crystal	functional	remark	valence band offset of the film with respect to the substrate [eV]	conduction band offset of the film with respect to the substrate [eV]
cubic strontium oxide (100)/hexagonal indium nitride (10-10) interface	r²SCAN+rVV10 with HSE06 band edges	-	-1.13	2.96
rhombohedral sodium nitrate (10-14)/cubic strontium oxide (100) interface	r²SCAN+rVV10 with HSE06 band edges	-	-3.27	-2.92
Fm-3m SrO(100) on C2/c SrGeO3(11-1)	r²SCAN+rVV10 with HSE06 band edges	-	1.19	0.701
α-SnWO4(010)/cubic silicon(110) interface	r²SCAN+rVV10 with HSE06 band edges	-	-0.274	0.388
cubic sodium sulfide (111)/orthorhombic antimony trisulfide (100) interface	r²SCAN+rVV10 with HSE06 band edges	-	0.111	1.91
tetragonal bismuth oxyiodide (001)/cubic strontium fluoride (110) interface	r²SCAN+rVV10 with HSE06 band edges	-	1.87	-5.19
tetragonal yttrium phosphate (100)/monoclinic yttrium oxyorthogermanate (20-1) interface	r²SCAN+rVV10 with HSE06 band edges	-	-0.370	1.64
cubic zirconia(111)/cubic strontium oxide (100) interface	r²SCAN+rVV10 with HSE06 band edges	-	-2.71	-2.49
tetragonal Bi2OS2(001)/orthorhombic calcium chloride (010) interface	r²SCAN+rVV10 with HSE06 band edges	-	2.25	-3.86
rhombohedral RbLaS2(10-14)/rock-salt lithium hydride (100) interface	r²SCAN+rVV10 with HSE06 band edges	-	-0.418	-0.954
cubic germanium telluride (111)/rhombohedral bismuth telluride (0001) interface	r²SCAN+rVV10 with HSE06 band edges	-	1.06	1.08
cubic calcium oxide (100)/tetragonal cadmium silicon arsenide (110) interface	r²SCAN+rVV10 with HSE06 band edges	-	-1.28	2.58
cubic NbRuSb(100)/tetragonal thulium oxyiodide (001) interface	r²SCAN+rVV10 with HSE06 band edges	4f levels left out	2.28	-0.744
rhombohedral calcium cyanamide (01-12)/cubic silicon(100) interface	r²SCAN+rVV10 with HSE06 band edges	-	-2.57	1.17
Fd-3m ZnAl2O4(110) on F-43m InP(110)	r²SCAN+rVV10 with HSE06 band edges	-	-2.98	1.67
hexagonal molybdenum diselenide (0001)/4H-CdBr2(0001) [4H polytype] interface	r²SCAN+rVV10 with HSE06 band edges	-	2.30	-0.190
orthorhombic scandium aluminate (001)/tetragonal copper gallium sulfide (110) interface	r²SCAN+rVV10 with HSE06 band edges	-	-2.34	2.02
cubic beryllium selenide (110)/hexagonal molybdenum ditelluride (0001) interface, fit 2	r²SCAN+rVV10 with HSE06 band edges	-	-1.23	0.901
tetragonal actinium oxybromide (001)/chalcopyrite copper aluminum ditelluride (001) interface	r²SCAN+rVV10 with HSE06 band edges	-	-1.43	1.65
rhombohedral potassium lutetium sulfide (0001)/tetragonal copper aluminum diselenide (101) interface, fit 2	r²SCAN+rVV10 with HSE06 band edges	-	1.59	2.57
F-43m GaP(110) on Cmc21 SrBi2Ta2O9(100), fit 2	r²SCAN+rVV10 with HSE06 band edges	-	2.07	0.550
rock-salt lithium iodide (111)/hexagonal lithium phosphide (10-10) interface, fit 4	r²SCAN+rVV10 with HSE06 band edges	-	-2.17	1.51
cubic gallium arsenide (110)/cubic rubidium sulfide (110) interface, fit 2	r²SCAN+rVV10 with HSE06 band edges	-	1.36	-0.293
P42/mnm GeO2(100) on Ibam SiS2(010)	r²SCAN+rVV10 with HSE06 band edges	-	-2.59	-2.72